InGaZnO4 quenched into the amorphous state at 3 K ps⁻¹, Zn atom (neighbours O at 1.92, 2.13 and 2.14 Å; H at 1.64 Å; nearest metal In at 2.95 Å; 1.64 Å from the defect) at an O vacancy holding one H (charge +1; as H on metal; the missing O was bonded to 1 In, 1 Ga and 2 Zn; nearest metals Zn at 1.8 Å, In at 2.2 Å, Zn at 2.3 Å, Zn at 3.0 Å and Ga at 3.1 Å) by LAK ΔSCF on r2SCAN geometries (remark: not checked against measurements; a learned potential made the glass; without the cell's charged background, about 0.2 eV higher per unit of positive charge) -> ΔEB(Zn 2p) with respect to the pristine-film Zn average 0.31 eV